Computed values

According to DFT (r2SCAN), HfMo2O5 (space group Pc) (remark: the magnetic order is undecided) has a magnetic moment of 0.02 μ_B/atom.
At the r²SCAN+rVV10 level, Bi2SnO4 (space group P21/c) shows a magnetic moment of 0.00 μ_B/atom.
According to r²SCAN+U+rVV10, CoCrF7 (space group I-4) has a magnetic moment of 0.00 μ_B/atom.
At the DFT (r2SCAN) level, CuIn2GeO6 (space group Ibca) shows a magnetic moment of 0.00 μ_B/atom.
At the DFT (r2SCAN) level, Co3H (space group P6_3/mmc) shows a magnetic moment of 1.26 μ_B/atom.
According to r²SCAN+rVV10, BiNbSb2Te6 (space group C2/m) (remark: the magnetic order is undecided) has a magnetic moment of 0.20 μ_B/atom.
According to DFT (r2SCAN), Ca2Ge2O6(O2) (space group P-1) has a magnetic moment of 0.00 μ_B/atom.
At the DFT (r2SCAN) level, Ti2MnFeRuCu (space group P4/nmm) (remark: the magnetic order is undecided) shows a magnetic moment of 0.00 μ_B/atom.
According to DFT-PBEsol, ZrCoPdIn (space group F-43m) has a magnetic moment of 0.00 μ_B/atom.
At the DFT (r2SCAN) level, MnAs2O4 (space group P4_2/mbc) shows a magnetic moment of 0.00 μ_B/atom.
At the DFT-PBEsol level, TiMnRuAl (space group F-43m) shows a magnetic moment of 0.48 μ_B/atom.
According to DFT (r2SCAN), Ag2HfTiO5 (space group Cmcm) has a magnetic moment of 0.00 μ_B/atom.
At the DFT (r2SCAN) level, Sr5CoP4 (space group P-4m2) shows a magnetic moment of 0.00 μ_B/atom.
At the DFT-PBEsol level, Ca4MgCo (space group F-43m) shows a magnetic moment of 0.00 μ_B/atom.
According to DFT (r2SCAN), ReMnGe2 (space group P2_1) has a magnetic moment of 0.00 μ_B/atom.
At the DFT (r2SCAN) level, LiSc2Cr3O6(CO3)2 (space group P-1) (remark: the magnetic order is undecided) shows a magnetic moment of 0.00 μ_B/atom.
According to DFT (r2SCAN), PtO (platinous oxide) (space group Pmmm) has a magnetic moment of 0.00 μ_B/atom.
At the HSEsol level, Ba4TiAs4 (space group P-43n) shows a magnetic moment of 0.00 μ_B/atom.
According to r²SCAN+U+rVV10, Fe2O3 (diiron trioxide) (space group C2/m) has a magnetic moment of 0.50 μ_B/atom. Experimentally, Fe2O3 (phase not stated) has a saturation moment per atom of 0.48 μB (saturation moment at 0 K, printed per Fe atom, ferromagnetic form).
At the r²SCAN+U level, LaFeF6 (space group C2/m) shows a magnetic moment of 0.00 μ_B/atom.
At the r²SCAN+U level, Y2NiSiO6 (space group Pca21) shows a magnetic moment of 0.00 μ_B/atom.
According to DFT (r2SCAN), FeGeAs (space group Pmn2_1) has a magnetic moment of 0.00 μ_B/atom.
At the r²SCAN+rVV10 level, Ge2SiS6 (space group C2/c) shows a magnetic moment of 0.00 μ_B/atom.
According to DFT (r2SCAN), thorite (thorium(IV) silicate) has a magnetic moment of 0.00 μ_B/atom.